Calculations on Ruddlesden–Popper Cs2SnI2Cl2 (I4/mmm) with r2SCAN+rVV10 yield an E_form of -1.60 eV/atom.

With DFT (r2SCAN), we obtain for PrAcO2Te (P4/nmm, #129) a mass per unit volume of 7.52 g/cc and an energy relative to competing phases of 9 meV per atom.

Calculations on TiTeSe (P-3m1, #164) with DFT (r2SCAN) yield a width of the photon-energy interval showing hyperbolic behaviour of 0.00 eV, a C* of 7, a lightness L* of 66, an a* of 6, a CIE b* of 4 and a smallest principal value of ħω_p of 0.64 eV.

With DFT (r2SCAN), we obtain for Lu6NiCu5Si6 (P-62m, #189) a mass per unit volume of 8.51 g/cc, an energy relative to competing phases of 8 meV per atom, an atomisation energy per atom of 5.05 eV/atom and a D(E_F) of 0.17 per eV per atom.

Calculations on RbSeO2F (P3_1, #144) with DD-RSH-CAM with spin-orbit coupling yield a calculated minimum direct energy gap less the fundamental gap with the dielectric-dependent range-separated hybrid DD-RSH-CAM of 0.00 eV.

With r2SCAN+rVV10, we obtain for BeP2O6 (I-42m) a mass per unit volume of 2.05 g/cc, an energy relative to competing phases of 32 meV per atom and an atomisation energy per atom of 5.63 eV/atom.

With PBEsol, at 300 K with vibrations, we obtain for NdRu2B2 (Fddd, #70) a PBEsol volume at 300 K including vibrational effects of 14.62 Å3/atom.

With Boltzmann equation in r2SCAN, we obtain for Rb2Cd2O3 (P21/c) (temperature: 300) an average κ_L at 300 K (BTE, r2SCAN) of 1.45 W/m·K, a worst-direction phonon thermal conductivity k_ph at 300 K (Boltzmann transport, r2SCAN) of 1.28 W/m·K, a r2SCAN Boltzmann-transport lattice thermal conductivity anisotropy (highest/lowest direction) at 300 K of 1.40, a r2SCAN average phonon linewidth-to-frequency ratio at 300 K of 5.1 % and a relative coherence contribution to the lattice thermal conductivity at 300 K (r2SCAN) of 19 %.

With AMSET (r2SCAN's bands fitted to HSE06's, with spin-orbit coupling), we obtain for CuBe2BS4 (Pc) (temperature: 300, bands: hse06, carriers: holes, doping: 19) a thermoelectric power from AMSET for 10¹⁹ holes/cm³ at 300 K of 287 uV/K, a maximum p-type power factor at 300 K from AMSET of 8.6 μW/(cm K²) and a ZT_max (p-type, T = 300 K, κ_ph assumed) of 0.23.

With r2SCAN with the coupling to phonons, we obtain for TiCu2P (Cmcm, #63) a r2SCAN Sommerfeld coefficient of 8.48 mJ/(mol K²).

Calculations on Ca2Zn6Ge3 (P-62m, #189) with DFT (r2SCAN) yield an E_form of -0.37 eV/atom.

Calculations on NdPt2B2C (I4/mmm) with r2SCAN+rVV10 (remark: 4f moments left out) yield a total magnetic moment per atom of 0.00 μB per atom.

Calculations on Ta8Nb (I4/mmm, #139) with DFT (r2SCAN) yield a total magnetic moment per atom of 0.00 μB per atom.

With r2SCAN+rVV10, we obtain for LaThN2Br (P3m1, #156) a volume of 21.7 Å3/atom.

Calculations on Cd(OH)Br (C2/m, #12) with r2SCAN+rVV10 yield a calculated electronic band gap of 2.87 eV.

With DFT (r2SCAN), we obtain for Ba2AuTl (P4/mmm, #123) a total magnetic moment per atom of 0.00 μB per atom.

With DFT (r2SCAN), we obtain for rock-salt CsH (Fm-3m) a calculated direct band gap of 2.68 eV. In the lab, CsH (Fm-3m) shows a band gap of 4.4 eV (at zero pressure).

Calculations on Cs2AgPdI5 (Amm2) with r2SCAN+rVV10 yield an E_form of -0.93 eV/atom.

Calculations on KTaWN4 (I-4) with hybrid DFT (HSE06) yield a calculated direct band gap of 2.82 eV, a mass per unit volume of 5.20 g/cc and an energy relative to competing phases of 35 meV per atom.

With DFT (r2SCAN), we obtain for NaDyPb2 (P4/mmm, #123) (remark: 4f moments left out; the magnetic order is undecided) a total magnetic moment per atom of 0.05 μB per atom.

Calculations on SrCdIn (Pnma, #62) with DFT (r2SCAN) yield a width of the photon-energy interval showing hyperbolic behaviour of 0.00 eV, a C* of 7, a lightness L* of 81, an a* of 1, a CIE b* of 7 and a smallest principal value of ħω_p of 3.04 eV.

Calculations on NdZnAsO (P4/nmm, #129) with DFT (r2SCAN) yield a p-type S²σ along the best axis normalized to the polycrystalline value of 1.47.

Calculations on CdZn(SeCN)4 (I-4, #82) with r2SCAN, of the electrons alone, at long wavelengths yield a refractive index (RI) of 1.848 and a birefringence magnitude of 0.073.

With DFT (r2SCAN), we obtain for PdAg2Au (P4/mmm, #123) a total magnetic moment per atom of 0.00 μB per atom.